ZrSi2(010) on a Sr2GeSe4(100) substrate by r2SCAN+rVV10 → shortest film–substrate distance 2.64 Å, interface dipole 0.34 eV
Sn4As3 on AlN(0001) by r2SCAN with HSE06 band edges (remark: this method failed its lab check) → Ec − EF at the interface 2.15 eV, EF − Ev at the interface 3.46 eV
AlP(110) on ZnGeP2(110), fit 4 by r2SCAN+rVV10 with dielectric-dependent hybrid r2SCAN band edges (remark: this method missed its lab check) → VBO (film relative to the substrate) -0.76 eV, CBO (film relative to the substrate) -0.09 eV
GaP/AlAs0.25P0.75 on GaP(110) by HSE06 with spin–orbit coupling → CBO (second layer relative to the first layer) -0.624 eV, VBO (first layer relative to the second layer) 0.337 eV, computed bandgap of the first layer 2.218 eV, computed bandgap of the second layer 1.931 eV
Nb(100) on a monoclinic HfZrO4(001) [ferroelectric hafnia (100)] substrate by r2SCAN+rVV10 → shortest film–substrate distance 2.10 Å, interface dipole -0.19 eV
a-Ba2Nb2O7/GaN stack by r2SCAN with hybrid band edges (remark: a learned potential made the glass; this method failed a lab check: barrier for electrons) → CBO (insulator relative to the semiconductor) 1.657 eV
PdSi(011) on a Si3Ge(110) [diamond structure (100)] substrate by r2SCAN+rVV10 (remark: this method failed a lab check: work of separation) → work of separation W_sep 1.95 J m-2
SnS2 monolayer on an Au(111) electrode by r2SCAN+rVV10 with HSE06 band edges (remark: this method failed a lab check: a barrier's change between two contacts, against spectra) → Ec − EF at the interface 0.197 eV, EF − Ev at the interface 2.267 eV
NbB2(10-11) on a Ti5Si3(10-10) substrate by r2SCAN+rVV10 → work of separation W_sep 4.25 J m-2, shortest film–substrate distance 2.13 Å, contact potential difference 0.71 eV
Si3Ge(112) [diamond structure (110)] on Ge(110) by r2SCAN+rVV10 with dielectric-dependent hybrid r2SCAN band edges (remark: not checked against measurements) → VBO (film relative to the substrate) -0.61 eV, CBO (film relative to the substrate) -0.42 eV
Pb(111)–LaPO4(001) interface by r2SCAN+rVV10 → equilibrium interface separation deq 2.50 Å
HfPdSn(110) on YPO4(100) by r2SCAN+rVV10 with HSE06 band edges → VBO (film relative to the substrate) 4.62 eV, CBO (film relative to the substrate) -2.67 eV
a-ZrO2 with a crystalline ZrN overlayer, with 7 interfacial O atoms per nm² by r2SCAN with HSE06 band edges (remark: a learned potential made the glass; doubtful) → EF − Ev at the interface 3.437 eV
a-Al2O3 with a crystalline Cu3Ir overlayer, with 7 interfacial O atoms per nm² by r2SCAN with HSE06 band edges (remark: a learned potential made the glass; doubtful) → EF − Ev at the interface 1.918 eV
TiSi(210)/ZnO(10-10) interface by r2SCAN+rVV10 with HSE06 band edges (remark: this method failed a lab check: a barrier's change between two metals on one substrate) → Ec − EF at the interface 0.02 eV, EF − Ev at the interface 2.50 eV
P-421m BaS3(100) on P63mc InN(0001)A by r2SCAN+rVV10 → work of separation W_sep 1.36 J m-2, shortest film–substrate distance 1.61 Å
MgPSe3/MoSi2N4 van der Waals heterostructure by r2SCAN+rVV10 with HSE06 band edges → CBO (top layer relative to the bottom layer) 0.047 eV
Ni2B(101) on a tetragonal YSi2(001) substrate by r2SCAN+rVV10 → work of separation W_sep 4.44 J m-2, shortest film–substrate distance 2.11 Å, contact potential difference 0.48 eV
Ag2BaSnS4(001) on YPtSb(110) by r2SCAN+rVV10 with HSE06 band edges → VBO (film relative to the substrate) -0.56 eV, CBO (film relative to the substrate) 0.12 eV
Ba2OTe(001) on a trigonal La2O3(0001) substrate by r2SCAN+rVV10 → work of separation W_sep 0.49 J m-2, shortest film–substrate distance 2.66 Å, interface dipole -0.58 eV
ZrN(100) on a Rb2SnCl6(100) substrate by r2SCAN+rVV10 (remark: this method failed a lab check: work of separation) → work of separation W_sep 0.40 J m-2
CuBSe2(101) on ScAlN2(100) [wurtzite (11-20)] by r2SCAN+rVV10 with HSE06 band edges → VBO (film relative to the substrate) 0.63 eV, CBO (film relative to the substrate) -1.23 eV
substitutional Sb on the Ge site at the NiGe(212)/Ge(001) interface, incorporated dose: 1.55x10^14 at/cm2 by HSE06 (remark: a coarse k-mesh; an idealized interface; the same calculation in r2SCAN failed its lab check) → change in n-type Schottky barrier height (doped − undoped) -0.13 eV
MgWO4(110) on a CuBSe2(110) substrate by r2SCAN+rVV10 → work of separation W_sep 0.64 J m-2, shortest film–substrate distance 1.43 Å, interface dipole -0.31 eV